Calculated properties

monoclinic arsenic monosulfide (C2/m), neutral S vacancy (VS), periodic cell with 36 atoms | LDA | density of states within about 0.4 eV of the Fermi level: 0.186 states/eV per atom
AlB2-type scandium diboride (P6/mmm), Mn-for-Sc substitution (MnSc), 1/8 substitution | r2SCAN+SOC | density of states within about 0.4 eV of the Fermi level: 0.274 states/eV per atom | largest spin moment on one atom: 3.305 μB | largest orbital moment on one atom, in size: 0.001 μB
tetragonal Fe5GaP (P4/mmm), neutral antisite Fe on the P sublattice (FeP), periodic cell with 28 atoms | HSE | density of states within about 0.4 eV of the Fermi level: 0.364 states/eV per atom | spin polarisation near the Fermi level: -18.70 % | net spin moment of the cell: 54.06 μB | largest spin moment on one atom: 2.815 μB
tetragonal Ge3C2 (I-4m2), neutral Ge vacancy (VGe) (site 4 of 4), periodic cell with 50 atoms | MVS | density of states within about 0.4 eV of the Fermi level: 0.001 states/eV per atom
rhombohedral MnPdTe (R3m) | GGA-PBEsol | density of states within about 0.4 eV of the Fermi level: 0.308 states/eV per atom | largest spin moment on one atom: 4.179 μB
tetragonal Sr3Ru4Sn4 (I-42m) | optB88-vdW | density of states within about 0.4 eV of the Fermi level: 0.694 states/eV per atom
tetragonal CoNi8 (I4/mmm), Pd-for-Ni substitution (PdNi) (next to 1 Co and 11 Ni), 1/24 substitution | GGA-PBEsol | density of states within about 0.4 eV of the Fermi level: 1.366 states/eV per atom | spin polarisation near the Fermi level: -67.88 % | net spin moment of the cell: 19.8 μB | largest spin moment on one atom: 1.814 μB
trigonal Y3PtPd2In3 (P31m) | MS-B86bl | density of states within about 0.4 eV of the Fermi level: 0.634 states/eV per atom
monoclinic WTa4Nb2 (Cm) | r²SCAN | density of states within about 0.4 eV of the Fermi level: 1.125 states/eV per atom | energy of mixing from WNb6 and WTa6 in the C2/m structure: -2.878 meV/atom
tetragonal BaPd4BiP2 (P4/mmm), neutral Pd vacancy (VPd), periodic cell with 32 atoms | HISS | density of states within about 0.4 eV of the Fermi level: 0.396 states/eV per atom
hexagonal CaPd12 (P6/mmm), Co-for-Pd substitution (CoPd) (10-fold site), 1/36 substitution | HSE | density of states within about 0.4 eV of the Fermi level: 0.598 states/eV per atom | spin polarisation near the Fermi level: -45.18 % | largest spin moment on one atom: 2.557 μB
tetragonal Hf2Fe2Zn (P4/mbm), neutral Zn vacancy (VZn), periodic cell with 30 atoms | r²SCAN | density of states within about 0.4 eV of the Fermi level: 0.800 states/eV per atom | spin polarisation near the Fermi level: -9.72 % | net spin moment of the cell: 20.51 μB | largest spin moment on one atom: 2.298 μB
tetragonal MgTiCu4In2 (P4/mmm), Hf-for-Ti substitution (HfTi), 1/4 substitution | HSE | density of states within about 0.4 eV of the Fermi level: 0.271 states/eV per atom
orthorhombic Mn2ZrCSi (Cmcm) | LDA | density of states within about 0.4 eV of the Fermi level: 0.672 states/eV per atom | spin polarisation near the Fermi level: -4.36 % | largest spin moment on one atom: 1.120 μB
triclinic Ti13Ni2 (P-1), Mo-for-Ti substitution (MoTi) (next to 3 Ni and 11 Ti), doped with 7.69% molybdenum | GGA-PBEsol | density of states within about 0.4 eV of the Fermi level: 1.344 states/eV per atom
LiBi (P4/mmm), Ge substituting for Bi, 1 in 16 | SCAN | density of states within about 0.4 eV of the Fermi level: 0.331 states/eV per atom
cubic CuAuSn (F-43m), neutral Sn vacancy (VSn), periodic cell with 24 atoms | WC (remark: doubtful) | density of states within about 0.4 eV of the Fermi level: 0.377 states/eV per atom
cubic Pd3Sn2S2 (I213), neutral Sn vacancy (VSn), periodic cell with 28 atoms | r2SCAN+D3(BJ) (remark: doubtful: the cells may differ in a second way, such as a distortion that only some of them made, so their differences needn't come from the stated change) | density of states within about 0.4 eV of the Fermi level: 0.325 states/eV per atom
MoN (P63/mmc), Zr substituting for Mo (site 1 of 2), 1 in 36 | BEEF-vdW | density of states within about 0.4 eV of the Fermi level: 0.424 states/eV per atom
tetragonal Y4ScP5 (I4/m), neutral interstitial O atom (O(i)), periodic cell with 30 atoms | GGA-PBEsol | density of states within about 0.4 eV of the Fermi level: 0.138 states/eV per atom
tetragonal ZrAuGe2 (P4/nmm), Al-for-Ge substitution (AlGe) (next to 4 Ge and 4 Zr), 1/16 substitution | GGA-PBEsol | density of states within about 0.4 eV of the Fermi level: 0.447 states/eV per atom
LaAl4 (Immm), Hf substituting for La, 1 in 5 | GGA-PBEsol | density of states within about 0.4 eV of the Fermi level: 0.510 states/eV per atom
ZrAg2In (Fm-3m), neutral Zr vacancy, 32-atom cell | HSE | density of states within about 0.4 eV of the Fermi level: 0.278 states/eV per atom
monoclinic Ga8TaTe7 (Pm), intermediate pair | LDA | density of states within about 0.4 eV of the Fermi level: 0.322 states/eV per atom
monoclinic GeSi4C4Sn (Cm), Al-for-Ge substitution (AlGe), 1/5 substitution | r2SCAN+SOC | density of states within about 0.4 eV of the Fermi level: 0.086 states/eV per atom
Y3GeTe2 (Immm), neutral Y vacancy (site 2 of 2), 30-atom cell | SOGGA | density of states within about 0.4 eV of the Fermi level: 0.261 states/eV per atom
trigonal Pt2Ge (P31m), Bi-for-Ge substitution (BiGe) (site 1 of 2), 1/18 substitution | HSEsol | density of states within about 0.4 eV of the Fermi level: 0.135 states/eV per atom
triclinic YZr4O9 (P1) | r²SCAN | density of states within about 0.4 eV of the Fermi level: 0.298 states/eV per atom
trigonal In2AlN2As (P3m1), neutral N vacancy (VN) (next to 4 In), periodic cell with 24 atoms | r2SCAN+SOC | density of states within about 0.4 eV of the Fermi level: 0.157 states/eV per atom
orthorhombic Ge2Si3C3 (Amm2), neutral C vacancy (VC) (site 1 of 2), periodic cell with 32 atoms | GGA-PBEsol | density of states within about 0.4 eV of the Fermi level: 0.112 states/eV per atom
tetragonal ZrRh2Cu (P4/mmm) | r²SCAN | density of states within about 0.4 eV of the Fermi level: 0.786 states/eV per atom
cubic NbCo2Cu (Fm-3m) | LAK | density of states within about 0.4 eV of the Fermi level: 0.435 states/eV per atom